compound & space group & system & theory & result & lab value \\
\hline
2H-SiC & P63mc & +1.6% biaxial strain in the (0001) plane & GW (G0W0 from PBEsol) & calculated smallest direct gap 4.755 eV & unstrained SiC (cubic, F-43m): smallest direct gap = 6.0 eV (300 K) \\
hexagonal close-packed elemental lithium & - & +3% uniaxial strain along [0001], other dimensions held & DFT (r2SCAN) & resistivity from phonons at 300 K (in the basal plane) 8.390 μΩ cm; resistivity from phonons at 300 K (along c) 9.322 μΩ cm; electron-phonon coupling constant λ 0.340; electrons' mean free path at 300 K 12.27 nm & unstrained Li (Im-3m): resistivity = 8.55 μΩ cm (DC), resistivity = 9.32 μΩ cm (298 K); unstrained Li (phase not stated): electron–phonon coupling constant = 0.41 (empirical, from tunnelling, Tc and specific heat) \\
bcc columbium & - & - & DFT (LDA) & density of states within about 0.2 eV of the Fermi level 1.440 states/eV per atom; mean Fermi velocity 5.868 10⁵ m/s & - \\
tetragonal TiTaSi2 & P4/mmm & - & DFT-PBEsol & density 7.252 g/cm³; mean distance to the nearest neighbour 2.532 Å; lattice constant a 3.590 Å; lattice constant c 5.064 Å; mean distance from the Si site to its 6 nearest neighbours 2.536 Å & - \\